Computed values

Within r²SCAN molecular dynamics, the recoil ejection of F from the surface of surface obtained by adding 5.1 HF units per nm² to clean Si(100) with p(2×2) dimer buckling (PKA: outermost F with 1 F–Si bond to the surface, E$_{PKA}$ = 7.753 eV, direction: outward normal, cell: 1.18 nm², temperature: 0 K, one trajectory) is found to have a vertical rise Δz of F at 6.31 fs of 0.54 Å, a vertical rise Δz of F at 13.71 fs of 1.06 Å, a vertical rise Δz of F at 22.51 fs of 1.57 Å, a vertical rise Δz of F at 33.01 fs of 2.05 Å, a vertical rise Δz of F at 46.51 fs of 2.55 Å and a vertical rise Δz of F at 61.51 fs of 3.01 Å. The recoil ejection of F from the surface of F-modified TiN(100) (11.2 F nm⁻² added to the bare surface) (PKA: outermost F with 1 F–Ti bond to the surface, E$_{PKA}$ = 6.43 eV, direction: outward normal, cell: 0.71 nm², temperature: 0 K, one trajectory) was studied in r²SCAN molecular dynamics, where its vertical rise Δz of F at 7.01 fs equals 0.53 Å, its vertical rise Δz of F at 15.71 fs equals 1.06 Å, its vertical rise Δz of F at 25.03 fs equals 1.50 Å, its vertical rise Δz of F at 39.22 fs equals 2.03 Å and its vertical rise Δz of F at 55.82 fs equals 2.56 Å. Within r²SCAN molecular dynamics, the recoil ejection of F from the surface of fluorinated monoclinic ZrO2(001), with 7.5 bridging F per nm² (outermost F atom with 2 F-Zr bonds to the surface, 8.43 eV recoil along the outward surface normal, 1.07 nm² cell, 0 K, single trajectory) (remark: the fragment may still share charge with the slab where its flight was stopped) is found to have a vertical rise Δz of F at 5.94 fs of 0.54 Å, a vertical rise Δz of F at 12.47 fs of 1.07 Å, a vertical rise Δz of F at 18.62 fs of 1.52 Å, a vertical rise Δz of F at 27.01 fs of 2.05 Å, a vertical rise Δz of F at 36.57 fs of 2.58 Å and a vertical rise Δz of F at 45.35 fs of 3.02 Å.